an SnS-type monolayer of SnS (at +4% biaxial strain, in a form with no polar shift, on the polar form's lattice) was studied in DFT-PBEsol (remark: not checked against measurements), where its energy difference ΔE relative to the polar phase equals 43.78 meV per 4-atom cell. SnS-structured monolayer SnSe (nonpolar phase at the polar phase's lattice constants, under -4% biaxial strain) was studied in HSE06 on r2SCAN+rVV10 geometries (remark: not checked against measurements), where its energy difference ΔE relative to the polar phase equals 21.21 meV per 4-atom cell. Within DFT-PBEsol, SnS-structured monolayer GeS (at +4% strain along the armchair axis with the other axis held, in a form with no polar shift, on the polar form's lattice) (remark: not checked against measurements) is found to have an energy difference ΔE relative to the polar phase of 209.26 meV per 4-atom cell. Within DFT (LDA), SnS-structured monolayer GeSe (at +2% strain along the armchair axis with the other axis held, in a form with no polar shift, on the polar form's lattice) (remark: not checked against measurements) is found to have an energy difference ΔE relative to the polar phase of 54.08 meV per 4-atom cell.